* (0 0 1)-oriented MnAu2 surface [I4/mmm], 8.7 Å thick layer: PBE (remark: doubtful: it includes the strain energy of another functional's geometry) surface energy γ 1.18 J/m²
* ordered CdS0.5Se0.5 [P3m1], Au incorporated on the Cd sublattice (Au_Cd) (next to 3 S and 1 Se), 1/18 substitution: BLYP+D3 (remark: doubtful) total spin moment per cell 0.217 Bohr magnetons, maximum spin magnetic moment on a single atom 0.055 Bohr magnetons
* (11-20)-oriented MgPbSSe surface [R3m], 8.1 Å thick layer: HSE06 calculated minimum direct energy gap 2.781 eV
* FeNiB2 [Amm2], (010) surface, 8.4 Å film: PBE density of states within about 0.2 eV of the Fermi energy 0.544 states/eV per atom, degree of spin polarisation around EF -22.60 %, maximum spin magnetic moment on a single atom 1.706 Bohr magnetons
* In2BAlSb4 [Pm]: PBEsol density of states within about 0.4 eV of the Fermi energy 0.114 states/eV per atom
* Ga2AlP3 [Imm2]: PBE calculated minimum direct energy gap 1.974 eV
* Zn2SiO4-II, neutral Zn vacancy (V_Zn), 28 atoms/cell: PBEsol mean outward relaxation of the nearest neighbours around the defect 0.100 Å, maximum host-atom displacement Δr_max 0.116 Å
* BaSrHfZrO6 [Pmmm]: PBE0@PBE calculated bandgap energy 5.97 eV
* CaF2 [Pnma], (001) surface, 3.5 Å film: PBEsol surface energy γ 0.30 J/m²; vs experimental value: CaF2 (fluorite, Fm-3m): surface energy = 0.45 J/m² (controlled cleavage)
* PbSiGe2 [Pmn21], Bi substituting for Pb, 12.5% Bi: PBE unit cell dimension a 4.207 Å, lattice constant b 8.561 Å, unit cell dimension c 6.040 Å, average distance from the dopant site to its 4 nearest neighbors 2.805 Å, volumetric strain based on volume per atom 0.679 %
* chalcopyrite CdSnAs2 [I-42d], (110) surface, 8.7 Å film: r²SCAN electron affinity 4.30 eV; vs experimental value: CdSnAs2 (I-42d): electron affinity = 4.9 eV
* (10-10)-oriented L11 PtCu surface [R-3m], 4.7 Å thick layer: MEAM (force field) surface energy γ 1.75 J/m²
* SnSi2Ge3 [Imm2]: HSE06@PBE calculated minimum direct energy gap 1.133 eV
* LT-TiPtGe: PBE cell volume per atom 18.0 Å^3/atom
* orthorhombic Mo2C: PBEsol density of states within about 0.4 eV of the Fermi energy 0.560 states/eV per atom
* IrPt7 [Cmmm], Ag incorporated on the Ir sublattice (Ag_Ir), 1/4 substitution: r²SCAN density of states within about 0.4 eV of the Fermi energy 1.345 states/eV per atom